DFT-PBEsol predicts that AgNi4Zr (space group F-43m, cubic) ((001) plane strained biaxially by -1.2%) has an electrical resistivity at 300 K of 12.8 uOhm cm.

DFT-r2SCAN predicts that YLaRu2Sn2 (space group P4mm) has an electrical resistivity at 300 K of 60.0 uOhm cm.

DFT-r2SCAN predicts that Ta4NbWC3 (space group P3m1) has an electrical resistivity at 300 K of 16.7 uOhm cm.

DFT-r2SCAN gives VTaB4 (space group P6/mmm, hexagonal) an electrical resistivity at 300 K of 10.9 uOhm cm.

DFT-PBEsol gives CuPt2 (space group P6_3/mmc, hexagonal) an electrical resistivity at 300 K of 6.3 uOhm cm.

DFT-r2SCAN gives Y2HfAs3 (space group P-3m1) (on the lattice of Y2HfP3) an electrical resistivity at 300 K of 20.0 uOhm cm.

DFT-r2SCAN predicts that Be5Ti (space group P6/mmm) (on the lattice of Be5Hf) has an electrical resistivity at 300 K of 30.0 uOhm cm.

DFT-r2SCAN gives NiCuY2 (space group P4/mmm, tetragonal) an electrical resistivity at 300 K of 19.5 uOhm cm.